- Ti at the Σ5 (001) twist grain boundary in fcc Rh, substituting on the most open Rh site, one solute atom per 0.72 nm²: DFT-r2SCAN (remark: this method missed its lab check) segregation energy from a substitutional site in bulk Rh (negative if bound) 0.08 eV